DFT results

t-HfO2 (110) slab in vacuum (P42/nmc, 2 cation layers), bare slab, lateral cell dimensions optimized, areas based on the original cut, indices in the 3.6 × 3.6 × 5.2 Å basis by r2SCAN+rVV10 (remark: not checked against measurements; the film left that phase as it relaxed, and what it became depends on the search; the k-mesh can miss a band edge) → ionization energy averaged over both surfaces 8.75 eV, electron affinity averaged over both surfaces 3.15 eV, computed bandgap (counting any surface states) 5.60 eV
beta-Si3N4, (Si_N–O_N) defect complex, charge -1, spin 1/2, on the N site with 3 Si at a mean 1.74 Å and the N site with 3 Si at a mean 1.74 Å, about C1 symmetry, nucleus: Si with 3 N at 1.75 to 1.78 Å, with the most spin by r2SCAN on HSE06 geometries → Voronoi spin population of the atom 0.419 electrons
one Hf atom on free-standing monolayer 1T-TiS2 with one S vacancy in the upper face, where it lands from above, in a periodic sheet of 47 atoms by r2SCAN+rVV10 → work function of the atom-bearing side 4.94 eV
CNH* on Si-terminated IrSi(011) (b < a < c) at a preadsorbed Si coverage of 15.3 nm⁻², 1.57 nm² surface supercell by rev-vdW-DF2 (remark: this method missed its lab check on clean surfaces; the surface itself rearranges; an adsorbed state may be short-lived; the layer is metastable) → ΔE_f (vs. CH4(g), NH3(g), H2(g)) 1.77 eV, adsorption energy difference from the bare surface (positive if weaker) 0.13 eV
Be/Si co-doped zinc-blende GaN (25% Be and 25% Si, as fractions of cation sites), stress-free, Ga24Be12Si12N48 SQS supercell, one configuration by GGA-PBEsol (remark: the same calculation in HSE06 missed its lab check) → computed bandgap (counting any defect levels) 2.77 eV
beta-Ga2O3, (Ti_Ga–Be_Ga) defect complex, charge +1, spin 1/2, on the Ga site with 4 O at a mean 1.84 Å and the Ga site with 6 O at a mean 2.00 Å, about Cs symmetry, nucleus: O with 1 Be at 1.59 Å and 2 Ga at 1.83 to 1.94 Å, 2.68 Å from the atom with the most spin, mean of 2 alike by r2SCAN on HSE06 geometries → e²qQ/h for ¹⁷O 4.98 MHz, Voronoi spin population of the atom 0.046 electrons
interstitial metal impurity, Y, in hydrogenated amorphous Si with 10 at.% H, charge +1, Fermi level at the gap centre, ⟨lowest-energy site⟩ averaged over the simulation cells by DD-PBE0 on r2SCAN geometries (remark: not checked against measurements; a learned potential made the glass; the glass settled further in some cells) → solution energy with a gas-phase Y atom as reference -5.22 eV
a-SiO_x with x = 1.75 (simulation cell: Si40O70), reaction Si-Si + H2 → Si-H + H-Si of one molecule with one Si-Si bond, at one 2.37 Å bond picked for a low transition state and for a low product, with the attacked Si bonded to 3 O and 1 Si, and the leaving Si to 3 O and 1 Si at angles of 107°, 110° and 112° to the bond, at the transition state by r2SCAN+rVV10 (remark: the glass is a bond-switching model; other bonds change too) → Bader charge on the attacked Si atom 3.14 e, AIM charge on the departing silicon atom 2.63 e, q_Bader(attacking H of the molecule) -0.39 e, Bader effective charge of the H atom that undergoes transfer -0.50 e
S_Ir at the Σ5 (310)[001] STGB of CsCl-type IrAl, substitutional at the most open Ir site, one solute per 0.85 nm² by r²SCAN (remark: not checked against measurements; the solute relaxes over 1 Å off that site) → segregation energy relative to a substitutional site in bulk IrAl (negative = favorable segregation) -1.89 eV
α-cristobalite SiO2(101) with a single-silanol density of 4.9 nm⁻², reaction Sn-O-H* + AlMe3 → Sn-O-AlMe2* + CH4 (next cycle's ligand exchange; following O-H* + SnCl4 → O-SnCl3* + HCl and then O-SnCl3* + H2O → O-SnCl2(OH)* + HCl and then O-SnCl2(OH)* + H2O → O-SnCl(OH)2* + HCl and then O-SnCl(OH)2* + H2O → O-Sn(OH)3* + HCl; the grafted Sn is bonded to one O and one OH of the surface), 1.63 nm² surface cell by rev-vdW-DF2//r2SCAN+rVV10 (remark: not checked against measurements; the starting surface has a lower form) → energy change on reactant adsorption (adsorbed minus separated) -1.22 eV, ΔE from infinitely separated reactants to infinitely separated products -2.40 eV, energy of the separated products relative to the separated reactants for the best site identified -2.45 eV, reaction energy ΔE_r before product desorption, referenced to the separated reactants -2.60 eV, ΔE for desorption of the volatile product 0.20 eV
ScAl7N8 (space group Cm), interstitial Pd, an ordered alloy, with the pure elements as reservoirs by HSE (remark: a lower state may be missing; not converged with the cell's size; a hybrid suits this metal reservoir poorly; not checked against measurements) → formation energy ΔE_f with the Fermi level at the center of the bandgap 4.59 eV, lowest-formation-energy charge state at midgap 0.00 e, E_f(q = 0, E_F = E_VBM) 4.59 eV, E_f(q = -2, E_F = E_VBM) 15.03 eV
cubic Mg1 O1 (space group #225), (N_O–F_O) defect complex, charge +1, spin 1/2, about C2 symmetry, nucleus: Mg with 5 O at 2.05 to 2.11 Å and 1 N at 2.17 Å, 2.17 Å from the atom with the most spin, mean of 2 alike by DD-PBE0 on HSE06 geometries (remark: the isotropic part lacks core polarization) → ²⁵Mg isotropic hyperfine coupling constant -5.10 MHz, anisotropic ²⁵Mg hyperfine coupling constant b (A∥ = a + 2b) -1.82 MHz
ferroelectric o-phase (Pca21) Hf0.5Zr0.5O2 (001) layer between two grounded W (110) contacts, 10-cation-layer monodomain ordered-alloy film, abrupt interfaces, body-centered cubic tungsten strained to match, cubic fluorite as the polarization reference by RPBE on r2SCAN+rVV10 geometries (remark: not checked against measurements) → out-of-plane electric field in the film (negative when opposite to the polarization) 2.0 MV/cm
MgZn7Se8 (space group F-43m), Ge on Zn's site, an ordered alloy, on the 4b site with 4 Se neighbours at a mean 2.47 Å by DD-RSH-CAM → (1+/2+) thermodynamic transition level above the valence band edge 1.53 eV, (1+/2+) thermodynamic transition level below the conduction band edge 1.67 eV, (0/1+) thermodynamic transition level above the valence band edge 1.78 eV, (0/1+) thermodynamic transition level below the conduction band edge 1.42 eV
reaction Hf(CH3)2Cp2* → Hf(CH3)Cp2* + CH3* on Si-terminated HfSi(210) (axes b < c < a) by harmonic transition-state theory on rev-vdW-DF2 (remark: this method missed its lab check on barriers; the barrier may be too low, as DFT didn't follow the whole path) → log10 of the forward rate constant in s⁻¹ at 200 °C 4.3, log10 of the forward rate constant in s⁻¹ at 300 °C 5.6, log10 of the forward rate constant in s⁻¹ at 400 °C 6.5, log10 of the reverse reaction rate per site in s⁻¹ at unit coverages and 300 °C 3.0, log10 of the fraction of gas-phase collisions with the surface that lead to reaction at 300 °C -1.7
Zr in place of Al at the 180° domain wall on (21-30) in wurtzite AlN, an IDB* with a kink every 2½ cells, whose step moves those kinks, charge +1, one defect per 123 Å² of wall by PBEsol on r2SCAN+rVV10 geometries (remark: not checked against measurements) → E_b of the pristine domain wall (same wall area) 1.397 eV